DFT results

Crystal; Symmetry; Case; Theory; Remark; Formation enthalpy [eV]
IrPt2S6; C2/m; neutral vacant platinum site, 27 atoms per supercell, pure elements as reference; SevenNet-l3i5 (machine-learned potential); doubtful: it includes the strain energy of another functional's geometry; 2.76